Task: estimate the GGA-PBEsol result for tetragonal RbCsH<sub>2</sub> in P4/mmm.
Answer: CBM effective mass 0.47 m₀